Calculated properties

a Ga vacancy near the interface of Al2O3 on Ga-terminated GaAs(001), 9.0 Å into the GaAs from interface 2, the lower cation-terminated (001) face of GaAs against Al2O3, at a site bonded to 4 As by HISS (remark: one site in one model; shallow levels aren't counted; the defect moves or rebonds away from this site) => lowest-energy charge state with the Fermi level at the GaAs valence band edge 1 e, lowest-energy charge state with the Fermi level at the GaAs CBM -3 e